[PBE+U] TiVO4 in P21/m, (100) in-plane biaxial strain of -4.5% (remark: doubtful: the cell's symmetry or starting geometry may have kept it from a lower structure): me* = 1.38 m_e
[DFT-HSE06] WReS2Se2 in P-3m1: calculated band gap Eg = 0.00 eV
[DFT-PBEsol] LaYO3 in R-3c, at 3 GPa: me* = 0.64 m_e
[DFT-PBEsol] Cu2InGaO4 in P-3m1, +1.2% uniaxial strain along [1-100]: a-axis lattice constant = 3.163 Å, c-axis length = 11.52 Å, density = 6.303 g cm⁻³, average nearest-neighbour interatomic distance = 1.898 Å, minimum first-shell distance around O = 1.832 Å, maximum distance from O to its first-shell neighbors = 2.070 Å
[PW91] TiNi in Pm-3m, on the lattice of TiPt: density of electronic states g(E) within roughly 0.2 eV on either side of the Fermi level = 1.653 states/eV per atom, mean carrier speed at the Fermi energy = 2.890 10⁵ m/s, maximum spin magnetic moment on a single atom = 0.000 μB
[DFT-PBEsol] CdHgSTe in R3m: lowest Γ-point phonon frequency excluding acoustic modes (imaginary reported as negative) = 23.23 cm-1
[DFT-HSE06] CdSiN2 in R3m: calculated band gap Eg = 0.56 eV
[DFT-PBE] Tl3TaSe4 in I-43m (remark: doubtful): harmonic mean of the directional hole effective masses = 0.806 m_e
[DFT-PBE] Na2IrO3 in C2/m, +2.4% uniaxial strain along [010]: net spin moment = 0.17 μB per atom
[PBE+U] Mg4V6WO16 in I-43m: maximum spin magnetic moment on a single atom = 1.920 μB
[PW91] NaFeF3 in Cmcm, ferromagnetic (001) planes stacked antiferromagnetically (remark: doubtful: it includes the strain energy of another functional's geometry): relative energy vs. the run started from ferromagnetic order = -17.53 meV per Fe atom
[PET-OMat-S (machine-learned potential)] CsCl-type TaMo (remark: without LO-TO splitting): highest phonon wavenumber at q = 0 (without LO–TO splitting) = 221 cm-1
[PET-OMat-S (machine-learned potential)] Ir3MnN in Pm-3m (remark: not the ground state): longitudinal acoustic velocity (polycrystalline average) = 4.540 km s⁻¹, transverse acoustic velocity vT in polycrystalline form = 2.186 km s⁻¹, elastic Debye temperature θD = 306.2 K
[DFT-PBE] MnRhCd2 in Fm-3m, 3 GPa: a-axis lattice constant = 6.444 Å, density = 9.497 g cm⁻³, average nearest-neighbour interatomic distance = 2.790 Å, minimum first-shell distance around Cd = 2.790 Å, maximum distance from Cd to its first-shell neighbors = 2.790 Å, ΔV/V = -2.652 %
[DFT-PBEsol] Ta2MoHg in Fm-3m, at 8 GPa: lowest Γ-point phonon frequency excluding acoustic modes (imaginary reported as negative) = 127.1 cm-1
[DFT-PBEsol] Co5PdNi4 in P3m1, (0001) in-plane biaxial strain of -1.5%: net spin moment = 1.10 μB per atom